{"formula": "TaNbP2", "sg": "Imm2, No. 44", "xc": "RPBE", "remark": "doubtful: it includes the strain energy of another functional's geometry", "energy relative to the Pmm2 ordering with 25% unlike pairs [meV/atom]": -1.270}